Within DFT (r2SCAN), an interstitial C atom in Mo3Si (trimolybdenum silicide) [Pm-3n] (remark: not checked against measurements) is found to have a formation energy relative to the most stable C site in the extreme Mo-rich limit, where a native defect has zero formation energy of 1.06 eV, a formation energy relative to the most stable C site in the extreme Si-rich limit, where a native defect has zero formation energy of 0.61 eV and a ΔE_f relative to the most stable C site (midpoint chemical potentials) of 0.12 eV.

Interstitial C in TiSi2 [Cmcm] was studied in RPBE (remark: not checked against measurements), where its formation energy relative to the most stable C site in the extreme Ti-rich limit, where a native defect has zero formation energy equals 0.84 eV, its formation energy relative to the most stable C site in the extreme Si-rich limit, where a native defect has zero formation energy equals 0.44 eV and its ΔE_f relative to the most stable C site (midpoint chemical potentials) equals 0.29 eV.

Within RPBE, C substituting for Al in an off-center position in CuAl2 (copper dialuminide) [I4/mcm] (remark: not checked against measurements) is found to have a formation energy relative to the most stable C site in the extreme Cu-rich limit, where a native defect has zero formation energy of 1.01 eV, a formation energy relative to the most stable C site in the extreme Al-rich limit, where a native defect has zero formation energy of 1.38 eV and a ΔE_f relative to the most stable C site (midpoint chemical potentials) of 1.20 eV.

Within RPBE, an interstitial C atom in Mo5Si3 (pentamolybdenum trisilicide) [I4/mcm] (remark: not checked against measurements) is found to have a formation energy relative to the most stable C site in the extreme Mo-rich limit, where a native defect has zero formation energy of 0.71 eV, a formation energy relative to the most stable C site in the extreme Si-rich limit, where a native defect has zero formation energy of 0.02 eV and a ΔE_f relative to the most stable C site (midpoint chemical potentials) of 0.00 eV.